hexagonal La₂Pd₂GeAs in P6̄m2 by HSEsol+SOC → cell volume per atom 22.1 Å³ per atom
orthorhombic NbHfAl in Imma by DFT (PBEsol) → min. optical phonon freq. at Γ (imag. as negative) -65.98 cm⁻¹
orthorhombic Ta₃Rh₅ in Cmmm, +1.6% equibiaxial strain in (001), other strain components zero by LAK → density of states within about 0.2 eV of the Fermi energy 0.630 states/eV per atom
orthorhombic Na₂InGaH₄ in Amm2, +2.4% strain along [001], no Poisson relaxation by optB88-vdW → theoretical minimum direct energy gap 0.903 eV
cubic Zn₃HgSn₈ in Pm3̄m by DFT (LDA) → cell volume per atom 24.6 Å³ per atom
rhombohedral ScNbP₂ in R3̄m by hybrid DFT (HSE06) → heat of formation -1.24 eV per atom
tetragonal Sb₂Te₃ (diantimony tritelluride) in I4₁md, lattice fixed to that of In₂Te₃ by DFT (LDA) → min. optical phonon freq. at Γ (imag. as negative) -54.00 cm⁻¹
zinc-blende beryllium telluride, [110] axis strained uniaxially by -2.25% by DFT (r2SCAN) → min. optical phonon freq. at Γ (imag. as negative) 457.4 cm⁻¹, directionally averaged lattice thermal conductivity κ_L at 300 K 82.06 W m-1 K-1, average κ_L at 300 K (isotopically pure) 167.1 W m-1 K-1